DFT results

[EV93] Ca2MnWN4 in Pmn21, neutral N vacancy (site 2 of 3), 32-atom cell: net spin moment of the cell = 1.003 μB, largest spin moment on one atom = 4.196 μB
[AM05] ordered KLi2Sb0.5As0.5 in Pmm2, no. 25: transverse speed of sound in a polycrystal = 2.181 km/s, elastic Debye temperature = 244.5 K
[r2SCAN meta-GGA] InNbO4 in P2/c, no. 13, (0 0 1) surface, film thickness 7.7 Å: ionization potential = 6.83 eV
[DFT (PBEsol)] AgCuAl2Se4 in I-42m, no. 121, (1 0 0) surface, film thickness 5.6 Å: surface energy = 0.89 J/m2
[HSE06 hybrid DFT] ordered Cd0.875Hg0.125S0.875Se0.125 in R3m, no. 160, neutral selenium-on-sulfur antisite (site 3 of 7), 48-atom supercell, elemental reference states (remark: doubtful: it includes the strain energy of another functional's geometry): formation energy = 0.07 eV
[DFT-LDA] Ti2Ni2Al in P4/mbm, no. 127: density of states within about 0.4 eV of the Fermi level = 0.702 states/eV per atom
[vdW-DF2] Nb9Te17Se in Cm: density of states within about 0.4 eV of the Fermi level = 0.489 states/eV per atom
[r²SCAN+D3(BJ)] HfSn3S2Se6 in Pm, no. 6, arsenic replacing sulfur (next to 1 Hf and 2 Sn), site fraction 1/4: substitution energy = 2.14 eV
[DFT (PBEsol)] LaYS2 in R-3m: density of states within about 0.4 eV of the Fermi level = 0.476 states/eV per atom
[r2SCAN meta-GGA] YPd2Si in Pnma, no. 62, (1 0 0) surface, film thickness 7.3 Å: surface energy = 1.74 J/m2
[DFT (PBEsol)] ordered Zr0.5Ti1.5Ge in I4mm, no. 107, (1 0 0) surface, film thickness 5.6 Å: density of states within about 0.2 eV of the Fermi level = 1.441 states/eV per atom
[DSH] In2S2Se in I4_1md, no. 109: calculated widest gap near the Fermi level = 3.548 eV, calculated gap between filled and empty levels = 3.548 eV
[DFT (PBEsol)] Fe6CSi2 in P-62m, no. 189, arsenic replacing silicon, site fraction 1/6: density of states within about 0.4 eV of the Fermi level = 0.838 states/eV per atom, spin polarisation near the Fermi level = -54.45 %, net spin moment of the cell = 33.64 μB, largest spin moment on one atom = 2.103 μB
[HSE06 hybrid DFT] Pb2CdTe3 in Immm, no. 71, (0 0 1) surface, film thickness 13.2 Å (remark: doubtful: it includes the strain energy of another functional's geometry): surface energy = 0.25 J/m2
[r2SCAN meta-GGA] Rb4Hg2O in C2/m, (110) surface, 12.4 Å film: density of states within about 0.2 eV of the Fermi level = 0.443 states/eV per atom
[HSEsol] Ta2Fe3Ga in P63/mmc, (10-10) surface, 4.2 Å film: calculated band gap = 0.00 eV